DFT results

monoclinic IrCoLa2O6 (P21/c) by r2SCAN+U → rms vibrational amplitude of lanthanum along a single axis at T = 298 K 0.077 Å, rms vibrational amplitude of cobalt along a single axis at T = 298 K 0.071 Å, rms vibrational amplitude of iridium along a single axis at T = 298 K 0.058 Å, rms vibrational amplitude of oxygen along a single axis at T = 298 K 0.087 Å
LT-Mo2ZrO8 by r2SCAN → square root of the a-axis mean-square displacement of Zr at 298 K 0.081 Å, √⟨u_b²⟩ of Zr at 298 K 0.095 Å, 298 K rms displacement ⟨u_c²⟩^(1/2) of zirconium atoms 0.085 Å, square root of the a-axis mean-square displacement of Mo at 298 K 0.100 Å, √⟨u_b²⟩ of Mo at 298 K 0.099 Å, 298 K rms displacement ⟨u_c²⟩^(1/2) of molybdenum atoms 0.101 Å
triclinic Ti3Sc4O12 (P1) by r2SCAN → computed minimum direct energy gap 3.43 eV
orthorhombic La3NS3 (Pnma), p-type conduction by r2SCAN + spin-orbit coupling → (S²σ/τ)_max at T = 300 K 6.6 ×10¹⁰ W/(m K² s), (S²σ/τ)_max at T = 600 K 11 ×10¹⁰ W/(m K² s), (S²σ/τ)_max at T = 900 K 14 ×10¹⁰ W/(m K² s)
wolframite-type TaScO4 by r2SCAN → average on-site force constant of Sc 229 N/m, average on-site force constant of Ta 532 N/m, average on-site force constant of O 230 N/m
monoclinic NaH4PO8S (P21) by r2SCAN+rVV10 → square root of the a-axis mean-square displacement of Na at 298 K 0.130 Å, √⟨u_b²⟩ of Na at 298 K 0.137 Å, 298 K rms displacement ⟨u_c²⟩^(1/2) of sodium atoms 0.174 Å, square root of the a-axis mean-square displacement of H at 298 K 0.177 Å, √⟨u_b²⟩ of H at 298 K 0.175 Å, 298 K rms displacement ⟨u_c²⟩^(1/2) of hydrogen atoms 0.182 Å
Y2Se2S (Cmcm), at 600 K by r2SCAN → lattice thermal conductivity κ_L of an individual 100 nm crystallite along the a axis 1.5 W/(m K), grain-interior phonon thermal conductivity parallel to b at 100 nm grain size 1.0 W/(m K), lattice thermal conductivity along the c axis within a single 100 nm grain 0.93 W/(m K)
Rh3VS4 (P-43m) by r2SCAN (remark: without LO-TO splitting) → top zone-centre optical mode 435 cm^-1
L12 RhMn3 by r2SCAN → upper limit of the phonon spectrum 285 cm^-1, mean vibrational frequency 179 cm^-1, Debye temperature from the mean lattice vibrational frequency 344 K, largest gap in the phonon spectrum 0 cm^-1, zero-point energy 33.3 meV per atom, constant-volume specific heat (Cv, 298 K) 0.349 J g⁻¹ K⁻¹
monoclinic LiLaC2N4 (P21/m) by r2SCAN → rms vibrational amplitude of lithium along a single axis at T = 298 K 0.120 Å, rms vibrational amplitude of lanthanum along a single axis at T = 298 K 0.082 Å, rms vibrational amplitude of carbon along a single axis at T = 298 K 0.092 Å, rms vibrational amplitude of nitrogen along a single axis at T = 298 K 0.105 Å
tetragonal Zr2La2O5S2 (I4/mmm), free carriers (electrons) by r2SCAN + spin-orbit coupling → Seebeck coefficient S at T = 600 K and doping concentration 1e+18 cm⁻³ -554 uV/K, Seebeck coefficient S at T = 600 K and doping concentration 1e+19 cm⁻³ -356 uV/K, Seebeck coefficient S at T = 600 K and doping concentration 1e+20 cm⁻³ -162 uV/K, Seebeck coefficient S at T = 600 K and doping concentration 1e+21 cm⁻³ -66 uV/K
FeB-type HfSi (Pnma) by HSE06 + spin-orbit coupling → Seebeck coefficient S of the undoped material at 300 K -21 uV/K, Seebeck coefficient S of the undoped material at 600 K -30 uV/K, Seebeck coefficient S of the undoped material at 900 K -32 uV/K
EuHCl (P4/nmm), at 600 K by r2SCAN → ω at 50% κ_ph accumulation (100 nm grains) 64 cm^-1, ω at 90% κ_ph accumulation (100 nm grains) 115 cm^-1
rhombohedral LaLi3Te3 (R-3) by r2SCAN+rVV10 → mean phonon frequency ⟨ω⟩ for Li atoms 280 cm^-1, mean phonon frequency ⟨ω⟩ for La atoms 102 cm^-1, mean phonon frequency ⟨ω⟩ for Te atoms 88 cm^-1
hexagonal InMg2 (P-62m) by r2SCAN → dω/dP of the highest-frequency phonon 8.1 cm-1/GPa, mode Grüneisen parameter of the highest-frequency phonon 1.57, minimum of −∂ln ω_i/∂ln V over modes with ω_i ≥ 50 cm-1 0.8, bulk modulus (K) 46 GPa
orthorhombic KNiPO4·H2O (Pmn21) by r2SCAN+U (remark: has imaginary modes) → largest imaginary phonon frequency -127 cm^-1, upper limit of the phonon spectrum 3575 cm^-1, highest zone-center longitudinal optical phonon frequency 3575 cm^-1